Q: What does DFT (PBEsol) give for Rh(111) under 1.5% of biaxial compression?
A: The d-band center position of Rh in the first atomic layer, with E_F as zero is -1.96 eV.